DFT results

unsupported ML h-BN, one impact of a neutral 35 eV Ar atom, incident along the normal, aimed at a point 0.1 Å from the highest B atom, on a line that passes 0.10 Å from B at the top and 1.38 Å from N at the top, slab at 0 K, depths below the host's highest atom, negative above it by r2SCAN molecular dynamics (remark: one trajectory, not a mean) => kinetic energy (KE) of the bombarding particle after 65.9 fs 0.10 eV, kinetic energy (KE) of the bombarding particle after 107.3 fs 0.89 eV, kinetic energy (KE) of the bombarding particle after 134.6 fs 1.13 eV
Mo(110) surface with θ_O = 0.5 ML in threefold hollow sites and (2×1) order, one impact of a neutral 50 eV Ar atom, incident along the normal, aimed at a point 0.1 Å from the highest Mo atom, on a line that passes 1.77 Å from O 1.1 Å above the top and 1.78 Å from O 1.1 Å above the top, slab at 0 K, depths below the host's highest atom, negative above it by r2SCAN molecular dynamics (remark: one trajectory, not a mean) => kinetic energy (KE) of the bombarding particle after 27.6 fs 10.61 eV, kinetic energy (KE) of the bombarding particle after 35.9 fs 13.75 eV, kinetic energy (KE) of the bombarding particle after 43.8 fs 14.21 eV, kinetic energy (KE) of the bombarding particle after 51.6 fs 14.30 eV, kinetic energy (KE) of the bombarding particle after 67.3 fs 14.32 eV, kinetic energy (KE) of the bombarding particle after 75.1 fs 14.33 eV
hydroxylated m-HfO2 (-111) bearing 2.3 on-top OH/nm² and 2.3 bridge-bonded OH/nm², one impact of a neutral 50 eV Ar atom, incident along the normal, aimed at a point 0.1 Å from the highest Hf atom, on a line that passes 1.78 Å from O 0.7 Å below the top and 0.10 Å from Hf 1.7 Å below the top, slab at 0 K, at the moment of the greatest force on the projectile by r2SCAN molecular dynamics (remark: the pseudopotentials make the closest collision's repulsion too high; the total energy wasn't well conserved; one trajectory, not a mean) => kinetic energy carried by the projectile 0.68 eV
Cl-covered Si0.5Ge0.5(100)(2×1) (two Cl per dimer, one on each atom), one impact of a neutral 25 eV Ar atom, incident along the normal, aimed at a point 0.1 Å from the highest Si atom, on a line that passes 0.64 Å from Cl 1.9 Å above the top and 0.10 Å from Si at the top, slab at 0 K, depths below the host's highest atom, negative above it by r2SCAN molecular dynamics (remark: one trajectory, not a mean) => kinetic energy (KE) of the bombarding particle after 43.1 fs 4.38 eV, kinetic energy (KE) of the bombarding particle after 60.6 fs 1.30 eV, kinetic energy (KE) of the bombarding particle after 129.9 fs 0.57 eV, kinetic energy (KE) of the bombarding particle after 255.3 fs 0.22 eV, kinetic energy (KE) of the bombarding particle after 381.3 fs 0.23 eV, kinetic energy (KE) of the bombarding particle after 465.3 fs 0.34 eV
monolayer of WSe2, one impact of a neutral 25 eV Xe atom, incident along the normal, on a line that passes 0.51 Å from Se at the top and 1.48 Å from W 1.7 Å below the top, slab at 0 K, depths below the host's highest atom, negative above it by r2SCAN molecular dynamics (remark: one trajectory, not a mean) => kinetic energy (KE) of the bombarding particle after 75.3 fs 1.03 eV, kinetic energy (KE) of the bombarding particle after 119.7 fs 0.66 eV, kinetic energy (KE) of the bombarding particle after 161.7 fs 1.68 eV, kinetic energy (KE) of the bombarding particle after 203.7 fs 1.99 eV, kinetic energy (KE) of the bombarding particle after 239.7 fs 2.01 eV
pristine Al(100), one impact of a neutral 50 eV Ar atom, incident along the normal, aimed at a point 0.1 Å from the highest Al atom, on a line that passes 0.10 Å from Al at the top and 1.90 Å from Al 2.1 Å below the top, slab at 0 K, depths below the host's highest atom, negative above it by r2SCAN molecular dynamics (remark: one trajectory, not a mean) => kinetic energy (KE) of the bombarding particle after 31.5 fs 1.58 eV, kinetic energy (KE) of the bombarding particle after 61 fs 0.46 eV, kinetic energy (KE) of the bombarding particle after 146.3 fs 0.68 eV, kinetic energy (KE) of the bombarding particle after 196.9 fs 2.00 eV, kinetic energy (KE) of the bombarding particle after 215.8 fs 2.33 eV, kinetic energy (KE) of the bombarding particle after 253.5 fs 2.50 eV
bare a-InGaZnO4 surface, one impact of a neutral 25 eV Cl atom, incident along the normal, on a line that passes 0.86 Å from O 2.0 Å below the top and 1.02 Å from Zn 2.0 Å below the top, slab at 0 K, depths below the host's highest atom, negative above it by r2SCAN molecular dynamics (remark: one trajectory, not a mean; a learned potential made the glass) => kinetic energy (KE) of the bombarding particle after 32.7 fs 4.16 eV, kinetic energy (KE) of the bombarding particle after 49.4 fs 2.05 eV, kinetic energy (KE) of the bombarding particle after 101.9 fs 0.49 eV, kinetic energy (KE) of the bombarding particle after 143.1 fs 0.29 eV, kinetic energy (KE) of the bombarding particle after 185.1 fs 0.27 eV, kinetic energy (KE) of the bombarding particle after 269.7 fs 0.27 eV
bare Si(100), with buckled dimers (p(2×2)), one impact of a neutral 25 eV H atom, incident along the normal, on a line that passes 1.79 Å from Si at the top and 0.84 Å from Si 1.4 Å below the top, slab at 0 K, depths below the host's highest atom, negative above it by r2SCAN molecular dynamics (remark: the pseudopotentials make the closest collision's repulsion too low; one trajectory, not a mean) => kinetic energy (KE) of the bombarding particle after 0.1 fs 25.13 eV, kinetic energy (KE) of the bombarding particle after 1 fs 25.34 eV, kinetic energy (KE) of the bombarding particle after 1.9 fs 25.72 eV, kinetic energy (KE) of the bombarding particle after 2.8 fs 26.12 eV, kinetic energy (KE) of the bombarding particle after 3.7 fs 26.15 eV, kinetic energy (KE) of the bombarding particle after 4.6 fs 24.00 eV